Crystal, Space group, Theory, Remark, Calculated energy gap [eV], lab value
Li2O, "Pnma, No. 62", GW (G₀W₀@r²SCAN), -, 9.06, Li2O (Fm-3m): band gap 8.0 eV (single crystal)
Na4ErY3Se8, "R-3m, No. 166", hybrid DFT (HSE06), 4f levels left out, 2.66, -
MgAuP, "P3m1, No. 156", hybrid DFT (HSE06), -, 0.00, -
Cr2MnGaN, "Pmm2, No. 25", DFT (r2SCAN), -, 0.00, -